Calculated properties

1. the aqueous cleavage of the Si-Si bond of Si(OH)3-SiH2SiH3 (a cluster model of silicon) by F⁻, 3 further explicit waters, etchant at 1 mol/L, associative path: LC-ωPBE-D3(BJ)/SMD//B3LYP-D4 (remark: this method missed its lab check; the change with temperature is unreliable) per-bond log10 TST rate (rate in s⁻¹) for 1 M etchant at T = 80 °C 2.2
2. wet-etch step in which HF and H₃O⁺ in water jointly break the Ti-O bond of the TiO₂ cluster model Ti(OH)F₂-OTi(OH)₃, 3 more waters included explicitly, 1 mol dm⁻³ etchant with its components already associated, metal first takes up the new ligand: PBE0-D3(BJ)/SMD//B3LYP-D4 (remark: this method missed its lab check; the change with temperature is unreliable; the metal has fewer neighbors than in many solids, so may react far more easily than its film; the metal may hold too few waters; ωB97M-V's barriers on metals are below measured ones; forms with a further bridge, which can be much lower, were left out) base-10 logarithm of the per-bond Eyring rate in s⁻¹ at 80 °C and a pre-associated etchant concentration of 1 mol L⁻¹ 4.9
3. Si–Si bond cleavage by aqueous NH₂O⁻ at the (111)-like Si(OH)-Si corner site of the H-terminated Si10 cage cluster, plus 3 explicit H2O, etchant conc. 1 M, proceeding associatively: ωB97M-V/C-PCM//B3LYP-D4 (remark: this method missed its lab check; the change with temperature is unreliable) per-bond log10 TST rate (rate in s⁻¹) for 1 M etchant at T = 80 °C 6.5
4. H₃O⁺-assisted cleavage of the Si–N bond of Si(NHSiH₃)₂(NH₂)-NHSiH₃ (a Si3N4 model cluster) by H₃PO₄ in water, microsolvated by 3 additional H2O, c(preassociated etchant) = 1 mol/L, associative path: r2SCAN-D4/SMD//B3LYP-D4 (remark: this method missed its lab check; the change with temperature is unreliable; ωB97M-V's Si-N barriers are far below those from measured etch rates) base-10 logarithm of the per-bond Eyring rate in s⁻¹ at 80 °C and a pre-associated etchant concentration of 1 mol L⁻¹ 6.5, base-10 logarithm of the per-bond Eyring rate in s⁻¹ at 160 °C and a pre-associated etchant concentration of 1 mol L⁻¹ 7.2